DFT results

Crystal  Space group  System  Theory  Bader charge of C [e]  Bader volume of C [Å³]
NbSi2  P6222  C trapped at a vacancy of Si, C next to 3 Si  DFT-r2SCAN  -2.39  14.8